{"formula": "Li4B2O5", "sg": "C2/c", "xc": "r2SCAN", "nearest neighbours (B–O) [Å]": 1.36, "nearest neighbours (Li–O) [Å]": 1.91}
{"formula": "Sc2RuAu", "sg": "P4/mmm", "xc": "r2SCAN", "wavelength (dip in reflectance) [nm]": 560, "reflectance (dip in reflectance) [%]": 39}
{"formula": "NbS2Cl2", "sg": "C2/m", "xc": "r2SCAN+rVV10", "elastic constant (C11) [GPa]": 84.1, "elastic constant (C12) [GPa]": 39.8, "elastic constant (C13) [GPa]": 5.8, "elastic constant (C22) [GPa]": 112, "elastic constant (C23) [GPa]": 10.2, "elastic constant (C33) [GPa]": 30.2}
{"formula": "Ba2Cu2PtO6", "sg": "R-3m", "xc": "r2SCAN", "distance to the next valence band of its spin [eV]": 0.08}
{"formula": "Ti3V2Zn", "sg": "P4/mmm", "xc": "r2SCAN", "reflectance (450 nm) [%]": 49, "reflectance (550 nm) [%]": 48, "reflectance (633 nm) [%]": 51, "reflectance (650 nm) [%]": 52}
{"formula": "CsHgScBr6", "sg": "P312", "xc": "r2SCAN+rVV10", "nearest neighbours (Sc–Br) [Å]": 2.66, "nearest neighbours (Hg–Br) [Å]": 2.81, "nearest neighbours (Cs–Br) [Å]": 3.56}
{"formula": "MnPd7As2", "sg": "I4/mmm", "xc": "r2SCAN", "electrons per atom (filled shells, Mn 3d)": 5.4, "band centre from the Fermi level (filled shells, Mn 3d) [eV]": -3.05, "electrons per atom (filled shells, Pd 4d)": 9.3, "band centre from the Fermi level (filled shells, Pd 4d) [eV]": -3.18, "electrons per atom (filled shells, As 4s)": 1.6, "band centre from the Fermi level (filled shells, As 4s) [eV]": -12.27}
{"formula": "NbGe2", "sg": "P6222", "xc": "r2SCAN", "unscreened plasma energy of free electrons [eV]": 3.41, "least unscreened plasma energy over polarisations [eV]": 3.25, "lowest plasmon [eV]": 19.46, "sunlight absorbed by an opaque piece [%]": 45, "daylight through a 10 nm film [%]": 13, "width of hyperbolic range [eV]": 0.00}
{"formula": "NiPd3Ge4", "sg": "Pm", "xc": "r2SCAN", "states at the Fermi level [per eV per atom]": 0.28}
{"formula": "VFe4", "sg": "I4/m", "xc": "r2SCAN", "remark": "metallic, and in good metals electrons carry most of the heat", "bulk over shear modulus": 1.87, "longitudinal sound speed [km/s]": 6.12, "transverse sound speed [km/s]": 3.42, "mean sound speed [km/s]": 3.80, "Debye temperature [K]": 495, "minimum lattice thermal conductivity [W/(m K)]": 1.4}
{"formula": "Pt2TiS6", "sg": "C2/m", "xc": "r2SCAN+rVV10", "hole mass (at 7° from the normal to the ab plane) [m_e]": 0.88, "hole mass (along b) [m_e]": 1.4, "hole mass (at 7° from a) [m_e]": 4.2}
{"formula": "Ta4In", "sg": "C2/m", "xc": "r2SCAN", "interband ε2 (0.5 eV)": 80, "interband ε2 (0.75 eV)": 67, "interband ε2 (1 eV)": 47, "interband ε2 (1.25 eV)": 38, "interband ε2 (1.5 eV)": 30, "interband ε2 (2 eV)": 24}